{"formula": "monoclinic La3Pd4Ge4", "sg": "C2/m, No. 12", "case": "gallium at the germanium position (5-fold site), site fraction 1/12", "xc": "DFT-HSE06", "near-Fermi-level density of states (DOS, window half-width ≈ 0.4 eV) [states/eV per atom]": 0.484}
{"formula": "tetragonal ScHf2NbO8", "sg": "I-4, No. 82", "case": "neutral hafnium vacancy (4-fold site), 24-atom supercell, referenced to the pure elements", "xc": "DFT (LDA)", "remark": "doubtful: it includes the strain energy of another functional's geometry", "formation energy E_f [eV]": 17.69}
{"formula": "orthorhombic Sc3RhNi2Ge3", "sg": "Amm2, No. 38", "xc": "MS0", "near-Fermi-level density of states (DOS, window half-width ≈ 0.4 eV) [states/eV per atom]": 0.477}
{"formula": "hexagonal SrCaCu4Al6", "sg": "P6/mmm, No. 191", "xc": "DFT-HSE06", "calculated electronic band gap [eV]": 0.00}
{"formula": "SnPt3Se8", "sg": "P-3m1", "case": "neutral Pt vacancy (site 2 of 2), 36-atom cell", "xc": "r2SCAN+D3(BJ)", "near-Fermi-level density of states (DOS, window half-width ≈ 0.4 eV) [states/eV per atom]": 0.304}
{"formula": "monoclinic Hf4TiSSe9", "sg": "Cm, No. 8", "case": "2D form, number of layers: 2", "xc": "HSE06+D3", "calculated smallest direct gap [eV]": 0.967}
{"formula": "tetragonal Pd4Si", "sg": "P4/nbm, No. 125", "xc": "MS-B86bl", "near-Fermi-level density of states (DOS, window half-width ≈ 0.2 eV) [states/eV per atom]": 0.446}
{"formula": "cubic Mg4Bi3", "sg": "I-43d, No. 220", "xc": "DFT-PBEsol", "near-Fermi-level density of states (DOS, window half-width ≈ 0.4 eV) [states/eV per atom]": 0.496}